| compound | case | method | remark | reaction energy per molecule (from the uncoated surface and the gas, negative if favourable) [eV] | work function of the uncoated surface [eV] |
|---|---|---|---|---|---|
| pristine (100) facet of Cu | ordered monolayer of the alkyne C10H18 (R-C≡CH → RCC* + ½ H2, R = octyl), Γ = 5.26 molecules nm⁻², 2/cell | BEEF-vdW on rev-vdW-DF2 geometries | not checked against measurements | -1.04 | 4.74 |